Computed values

We ran r²SCAN + SOC on La2C3 (space group I-43d) (r2SCAN structure) and found that its G/A (ballistic) across (001) is 0.148 ×10¹⁵ S/m², its G/A (ballistic) across (110) is 0.146 ×10¹⁵ S/m² and its G/A (ballistic) across (111) is 0.147 ×10¹⁵ S/m².

We ran r²SCAN on an In atom (bonded to 5 O at 2.01 to 2.24 Å) in In-Ga-Zn oxide (amorphous, 4:1:1 metal atomic ratio) (defect-free, melt-quenched sample 3) (remark: such values missed their lab check, which had only other elements; a learned potential made the glass) and found that its ¹¹⁵In quadrupolar coupling constant C_Q is -387 MHz and its quadrupolar asymmetry is 0.63.

When the gas-phase reaction IrCp(CO)(OH2) → IrCp(CO) + H2O is calculated with PBE0-D3(BJ), the length of the Ir-O bond to the dissociating ligand before dissociation is 2.183 Å, the summed Wiberg-Mayer bond order to the departing ligand is 0.29, the relaxed stretching force constant of the bond being broken is 115 N/m, the q_Bader(leaving ligand) in the reactant is 0.11 e and the De (frozen fragment geometries) is 109 kJ/mol.

We ran r²SCAN+rVV10 on the reaction MoO2Cl2 → MoO2Cl* + Cl* at a full inhibitor layer of methanethiol (bound by MeSH → CH3S* + ½ H2; 7.8 per nm²), less one molecule per cell, on Mo(110) (clean surface) (1.54 nm² supercell) (remark: not checked against measurements; a product has no bond to the surface, and might desorb; its electronic state is in doubt) and found that its reaction energy to the adsorbed products, relative to the separated reactants is -0.78 eV.

We ran ωB97M-V/C-PCM//B3LYP-D4 with no outer waters and a literature proton hydration energy on the solution equilibrium C8H6O4 ⇄ C8H5O4⁻ + H⁺ (solvent: water) (ligand, in any protonation state: phthalate) (remark: the same calculation in ωB97M-V/SMD missed its lab check) and found that its pK_a at 25 °C is 6.1.

We ran ωB97M-V/C-PCM//B3LYP-D4 on Si–H bond oxidation in Si(OH)F2-H by aqueous HO2⁻ (reactants plus 3 explicit H2O, etchant conc. 1 M, multistep oxidative route) (remark: this method missed its lab check; probably too high, as this functional overestimates saddles with a long O-O bond) and found that its Gibbs free energy change from the separate reactants to transition state 2 (O–H bond formation, Si–H and O–O bond rupture, H transfer) at 25 °C is 23.7 kJ/mol.

We ran r²SCAN-D4//ωB97X-D3(BJ) on gaseous GaBr2I (name: dibromoiodogallium) (remark: this method's mean absolute error is over its lab check's limit) and found that its vertical ionization potential is 9.67 eV.

When the gas-phase dissociation Nb(NtBu)H3⁻ → Nb(NtBu)H2 + H⁻ is calculated with ωB97M-V//ωB97X-D3(BJ) (remark: not checked against measurements), the D(0 K) is 3.37 eV.